| Formula | System | Theory | Remark | Thermodynamic charge transition level ε(0/-1) referenced to the Si0.5Ge0.5 valence band maximum [eV] | Thermodynamic charge transition level ε(0/-2) referenced to the Si0.5Ge0.5 valence band maximum [eV] | Thermodynamic charge transition level ε(-1/-2) referenced to the Si0.5Ge0.5 valence band maximum [eV] |
|---|---|---|---|---|---|---|
| O vacancy near the interface of SiO2 on relaxed Si0.5Ge0.5(001) | interface 1, depth 0.0 Å into a-SiO2, 2 silicon neighbors | TASK | one site in one model; one charge is only metastable; the same calculation in HSE06 missed its lab check | 3.55 | 2.40 | 1.25 |